With r²SCAN+rVV10, we obtain for the band of the C-C stretch of CH3 bonded to C (mixed with the C-C stretch of CH2 bonded to C and Si; one mode per cell) at the reacting site after the step O-H* + Si(nPr)(OMe)3 → O-Si(nPr)(OMe)2* + MeOH on a-SiO2 with 4.1 surface OH sites per nm² (cell area 1.5 nm²) (remark: not checked against measurements; one small patch, and a learned potential made the glass; the product may have lower forms) an IR intensity per cell with the field normal to the surface of 0.3 km/mol.
Calculations on the band of the bend of CH bonded to two C and Hf (mixed with the skeletal bend at CH bonded to two C and Hf; the 6th highest in wavenumber of 6 such; 4 modes per cell) at the reacting site after the step HfCp(NMe2)3 → Hf(C5H5)(NMe2)2* + NMe2* on bare Si(100), with buckled dimers (p(2×2)) (1.2 nm² cell) with DFT (PBEsol) (remark: not checked against measurements; the product may have lower forms) yield an IR intensity per cell with the field normal to the surface of 8.2 km/mol.
Calculations on the band of the Mo-O stretch of OH bonded to Hf and Mo (one mode per cell) at the reacting site after the step O-MoF5* + H2O → O-MoF4(OH)* + HF (earlier: MoF6 binds at O-H and loses F as HF) on hydroxylated monoclinic HfO2(-111) slab carrying 2.3 bridging and 2.3 terminal OH groups per square nanometer (cell area 1.3 nm²) with r²SCAN+rVV10 (remark: not checked against measurements; other bonds also changed, which the equation doesn't show; the product may have lower forms) yield an IR intensity per cell with the field normal to the surface of 3.9 km/mol.
With DFT (PBEsol), we obtain for the band of the bend of NH bonded to two Si (mixed with the antisymmetric Si-N stretch of NH bonded to two Si; the higher in wavenumber of 2 such; 2 modes per cell) at the reacting site after the step N-H* + HfCl4 → N-HfCl3* + HCl on β-Si3N4(0001) functionalized with NH2 at 6.0/nm² and NH at 6.0/nm² (cell area 1.5 nm²) (remark: not checked against measurements; the product may have lower forms; rough, from few k-points) an infrared intensity per cell, sum of the two in-plane polarizations of 500 km/mol.